First-principles data

Within r2SCAN+rVV10, monoclinic CeP₂S₇Tl [P2₁/c] is found to have a volume per atom of 24 Å3/atom.
tetragonal Al₃PdPt₄Sr₂ [P-4m2] was studied in r²SCAN, where its volume per atom equals 20 Å3/atom.
MnFeZnGa [I-4m2] was studied in r²SCAN, where its volume per atom equals 13 Å3/atom.
Within r²SCAN, rhombohedral Mn₂Ni₃P [R-3m] is found to have a volume per atom of 12 Å3/atom.
ZrNb2B6 [P6/mmm] was studied in r²SCAN, where its volume per atom equals 10 Å3/atom.
monoclinic CePm₂Rb₃Se₆ [C2/m] was studied in r2SCAN+rVV10, where its volume per atom equals 32 Å3/atom.
Within r2SCAN+rVV10, tetragonal AgFe₂GaTe₄ [I-42m] is found to have a volume per atom of 29 Å3/atom.
Within r2SCAN+rVV10, triclinic C₁₄H₁₈N₂OS [P-1] is found to have a volume per atom of 9 Å3/atom.
Within r²SCAN, cubic NbO₁₂Pa₃Tl₄ [Im-3m] is found to have a volume per atom of 16 Å3/atom.
Within r²SCAN, trigonal O₉RuSr₃Ti₂ [P-3m1] is found to have a volume per atom of 12 Å3/atom.
tetragonal AsBSi₂ [I-42d] was studied in r²SCAN, where its volume per atom equals 16 Å3/atom.
Within r2SCAN+U, trigonal AlBa₂Co₂F₁₁ [P3₂] is found to have a volume per atom of 14 Å3/atom.
tetragonal Pd₅TaZn [P4/mmm] was studied in r²SCAN, where its volume per atom equals 16 Å3/atom.
cubic BiI₃Sr₃ [Pm-3m] was studied in r2SCAN+rVV10, where its volume per atom equals 43 Å3/atom.
Within r2SCAN+rVV10, Rb3Ce2US6 [C2/m] is found to have a volume per atom of 29 Å3/atom.
monoclinic ClPSe₃ [P2₁] was studied in r2SCAN+rVV10, where its volume per atom equals 29 Å3/atom.
monoclinic Al₃AuLa₃ [C2/m] was studied in r²SCAN, where its volume per atom equals 27 Å3/atom.
tetragonal MgZn₈ [I4/mmm] was studied in r²SCAN, where its volume per atom equals 15 Å3/atom.
Within r²SCAN, WRh4Pt7 [P-1] is found to have a volume per atom of 15 Å3/atom.
Within r2SCAN+rVV10, tetragonal AuBi₂Pr [P4/nmm] is found to have a volume per atom of 27 Å3/atom.
orthorhombic BrF₂Rb₃ [Immm] was studied in r2SCAN+rVV10, where its volume per atom equals 29 Å3/atom.
Within r²SCAN, tetragonal BaPd₂S₃ [P4₁2₁2] is found to have a volume per atom of 24 Å3/atom.
cubic Al₃Fe₅ [Im-3m] was studied in r²SCAN, where its volume per atom equals 12 Å3/atom.
Within r²SCAN, Y2Fe2Ir3B4 [Fmmm] is found to have a volume per atom of 13 Å3/atom.